First-principles data

Calculations on tetragonal Ga<sub>2</sub>PAs (space group P-4m2) (constrained to the In<sub>2</sub>PAs lattice) with PBE (remark: doubtful: the k-mesh, or the interpolation on it, may be too coarse) yield a stiffness matrix element C44 of 30.54 GPa, a Poisson's ratio (Voigt–Reuss–Hill average) of -0.021, a longitudinal wave velocity of the polycrystalline aggregate of 3.897 km s⁻¹, a transverse wave speed c<sub>T</sub> in a polycrystalline solid of 2.784 km s⁻¹ and a θ<sub>D</sub> from elastic constants of 295.4 K.
With r²SCAN, we obtain for hexagonal ZnHgSe<sub>2</sub> (space group P6<sub>3</sub>mc) (remark: without LO-TO splitting) a highest-frequency Γ mode without LO–TO splitting of 229 cm-1.
Calculations on monoclinic Co<sub>2</sub>IrTiSi<sub>4</sub> (space group Pm) with PBEsol yield a density ρ of 7.925 g/cm^3, an avg. NN distance r<sub>NN</sub> of 2.397 Å, a lattice parameter a of 5.122 Å, a unit cell dimension b of 3.681 Å, a unit-cell edge length c of 5.685 Å and a conventional unit cell angle β of 113.2 deg.
Calculations on HfTi6N7 (space group I4/mmm) with GFN1-xTB (tight binding) yield an atomic volume of 9 Å³/atom.
With PBE, we obtain for fcc tungsten a density of states within about 0.2 eV of the Fermi energy of 1.293 states/eV per atom and an average electron speed at the Fermi level of 4.702 10⁵ m/s.
In the lab, Cs2SnCl6 (Fm-3m) shows a band gap of 3.9 eV (vacancy-ordered double perovskite). With r²SCAN, we obtain for cubic cesium hexachlorostannate (Cs<sub>2</sub>SnCl<sub>6</sub>) (space group Fm-3m) a calculated electronic band gap of 3.0 eV.
Calculations on orthorhombic arsenic trichloride (AsCl<sub>3</sub>) (space group P2<sub>1</sub>2<sub>1</sub>2<sub>1</sub>) (uniaxially strained by -3% along [001], zero transverse strain) with HSE06@PBE yield a calculated direct gap E<sub>g</sub>,dir of 5.247 eV.
Calculations on cubic AlTi<sub>3</sub>C (space group Pm-3m) with MS2 (remark: doubtful: it includes the strain energy of another functional's geometry) yield a heat of formation of -0.6 eV/atom.
Calculations on tetragonal Ti<sub>2</sub>SrPbO<sub>6</sub> (space group P4mm) (+3% [110] uniaxial strain) with PET-OMat-S (machine-learned potential) yield an atomic volume of 13 Å³/atom.
Calculations on In4Te2SeS (space group P3m1) (+1.5% biaxial strain in the (0001) plane, other dimensions held) with PBE+D3(BJ) yield a calculated electronic band gap of 0.2 eV.
Calculations on Ti2MoPtSi4 (space group Pm) (+1% biaxial strain in the (001) plane) with PBEsol yield a density of states within about 0.2 eV of the Fermi energy of 0.718 states/eV per atom, a strain energy of 1.088 meV atom⁻¹ and an avg. in-plane stress (+ = tension) of 0.950 GPa.
Calculations on orthorhombic AlGaInP<sub>3</sub> (space group Imm2) (under biaxial strain of +2% in the (001) plane) with LDA yield a calculated direct gap E<sub>g</sub>,dir of 1.069 eV.
Calculations on Ga2AlSb3 (space group P3m1) with PET-OMAD-S+D3(BJ) (machine-learned potential) yield a G<sub>VRH</sub> of 26.81 GPa, an E<sub>Hill</sub> of 69.02 GPa, a stiffness matrix element C11 of 96.17 GPa, a stiffness matrix element C12 of 36.31 GPa, a stiffness matrix element C13 of 29.86 GPa and a stiffness matrix element C33 of 102.0 GPa.
Experiment gives Ni3Al (Pm-3m) a saturation moment per atom of 0.0563 μB (magnetization measurement). Calculations on Ni3Al (space group P63/mmc) with PBEsol yield a magnetic moment per atom of 0.1 μB/atom.
Calculations on rhombohedral Al<sub>2</sub>PAs (space group R3m) with PBE0@PBE yield a calculated electronic band gap of 2.7 eV.
Calculations on orthorhombic CdBa<sub>2</sub>GeO<sub>5</sub> (space group Pmm2) with PBEsol+D3(BJ) (remark: doubtful: it includes the strain energy of another functional's geometry) yield a heat of formation of -1.9 eV/atom.
With PBEsol, we obtain for Pt2CoNi2Al5 (space group C2/m) (-1.6% uniaxial strain along [010]) a maximum distance from Al to its first-shell neighbors of 3.168 Å and a ⟨ε<sub>⊥</sub>⟩ of 0.659 %.
Calculations on monoclinic Pb<sub>4</sub>Sr<sub>3</sub>Ba (space group Cm) (under biaxial strain of +0.5% in the (001) plane) with PBE yield a lattice parameter a of 10.42 Å, a unit cell dimension b of 9.526 Å, a unit-cell edge length c of 6.799 Å, a density ρ of 6.543 g/cm^3, an avg. NN distance r<sub>NN</sub> of 3.354 Å and a minimum distance from Pb to its nearest neighbors of 3.151 Å.
Calculations on trigonal Pb<sub>5</sub>Li<sub>18</sub>Si<sub>3</sub> (space group P3m1) with PBE yield a heat of formation of -0.3 eV/atom.
In the lab, In (I4/mmm) shows a density of 7.289 g/cm³ (293 K). Calculations on cubic indium (In) (space group Im-3m) with PBE yield a lattice parameter a of 3.815 Å, a density ρ of 6.866 g/cm^3 and an avg. NN distance r<sub>NN</sub> of 3.304 Å.
With PBE+D3(BJ), we obtain for HfSSe (space group P3m1) (+1% biaxial strain in the (0001) plane, other dimensions held) a strain energy of 2.080 meV atom⁻¹ and an avg. in-plane stress (+ = tension) of 1.523 GPa.
Calculations on tetragonal BaO2 (space group I4/mmm) (+1.5% uniaxial strain along [110]) with PBE yield an electron effective mass of 0.59 m_e.
Calculations on trigonal In<sub>2</sub>Li (space group P-3m1) with PBE+D3(BJ) yield an atomic volume of 22 Å³/atom.
Calculations on orthorhombic MoW<sub>2</sub> (space group Fmmm) with PBE yield a lattice parameter a of 3.175 Å, a unit cell dimension b of 4.497 Å, a unit-cell edge length c of 13.49 Å, a density ρ of 15.99 g/cm^3 and an avg. NN distance r<sub>NN</sub> of 2.749 Å.